DFT results

When neutral antisite Ca on the Fe sublattice in Ba<sub>3</sub>CaFe<sub>2</sub>O<sub>9</sub> (P-3m1) (pure-element reservoirs, 30-atom supercell) is calculated with r2SCAN-L (remark: doubtful: it includes the strain energy of another functional's geometry), the E<sub>f</sub> is 1.55 eV.
When a neutral Hg vacancy (site 2 of 4) in Hg4ZnSe2Te3 (Cm) (30-atom cell, from the pure elements) is calculated with PET-OMAD-S (machine-learned potential), the E<sub>f</sub> is 1.06 eV.
We ran PET-OMat-S (machine-learned potential) on a neutral missing Zn atom in LiZn<sub>2</sub>GaO<sub>4</sub> (I-42m) (pure-element reservoirs, 32-atom supercell) and found that its E<sub>f</sub> is 5.59 eV.
We ran HSE on a neutral Ni vacancy in SrNi2Si2N (I4/mmm) (30-atom cell, from the pure elements) (remark: doubtful: it includes the strain energy of another functional's geometry) and found that its E<sub>f</sub> is 2.11 eV.
We ran GGA-PBEsol on a neutral missing H atom in Cs<sub>4</sub>HF<sub>3</sub> (Pm-3m) (pure-element reservoirs, 32-atom supercell) and found that its E<sub>f</sub> is 0.97 eV.
We ran MACE-MPA-0+D3(BJ) (machine-learned potential) on neutral antisite S on the Sn sublattice (next to 6 S) in ZrSnS<sub>3</sub>Se (C2/m) (pure-element reservoirs, 24-atom supercell) and found that its E<sub>f</sub> is 3.07 eV.
We ran GGA-PBEsol on the neutral N vacancy (next to 3 Al, 2 Ga and 1 In) in monoclinic ordered In₀.₂₅Ga₀.₂₅Al₀.₅N (C2/m, #12) (32-atom supercell, referenced to the pure elements) and found that its E<sub>f</sub> is 3.27 eV.
We ran r2SCAN+SOC on a neutral missing Ca atom in Ca<sub>2</sub>AuCu (P4/mmm) (pure-element reservoirs, 32-atom supercell) and found that its E<sub>f</sub> is 2.05 eV.
When a neutral B interstitial in TiWB<sub>2</sub> (Pmc2<sub>1</sub>) (pure-element reservoirs, 32-atom supercell) is calculated with DFT-LDA (remark: doubtful: it includes the strain energy of another functional's geometry), the E<sub>f</sub> is 3.23 eV.
We ran GGA-PBEsol on a neutral Ag vacancy in AgCu2 (Fd-3m) (24-atom cell, Ag-rich) and found that its E<sub>f</sub> is 1.58 eV.
We ran DFT-LDA on a neutral Li interstitial in Li<sub>2</sub>MgTiO<sub>4</sub> (I-4m2) (pure-element reservoirs, 40-atom supercell) (remark: doubtful: it includes the strain energy of another functional's geometry) and found that its E<sub>f</sub> is -0.07 eV.
We ran rev-vdW-DF2 on a neutral missing Si atom in Ti<sub>5</sub>Si (R32) (24-atom supercell, Ti-rich conditions) (remark: doubtful: it includes the strain energy of another functional's geometry) and found that its E<sub>f</sub> is 2.37 eV.
When neutral antisite As on the In sublattice (site 2 of 5) in In<sub>5</sub>GaAs<sub>3</sub>Sb<sub>3</sub> (Cm) (pure-element reservoirs, 36-atom supercell) is calculated with HSE (remark: doubtful: it includes the strain energy of another functional's geometry), the E<sub>f</sub> is 1.69 eV.
We ran OFR2 on neutral N at an interstitial site in CoPtNi<sub>2</sub> (I-4m2) (pure-element reservoirs, 32-atom supercell) (remark: doubtful: it includes the strain energy of another functional's geometry) and found that its E<sub>f</sub> is 0.63 eV.
We ran SOGGA on a neutral F interstitial in CdGa2Se2Te2 (P1) (35-atom cell, from the pure elements) (remark: doubtful: it includes the strain energy of another functional's geometry) and found that its E<sub>f</sub> is -1.65 eV.
When a neutral Yb vacancy in YbMn2Ge2 (I4/mmm) (25-atom cell, from the pure elements) is calculated with GGA-PBEsol, the E<sub>f</sub> is 3.80 eV.